* F(ads) on the Cu (111) facet, F at 2.0 at./nm², strongest binding site: rev-vdW-DF2 frequency ν of the softest of the three localized F modes with the host held fixed 126 1/cm, ν_mid(F) (middle of 3 modes, fixed host) 136 1/cm, F vib. freq. (fixed host, max. of 3 modes) 288 1/cm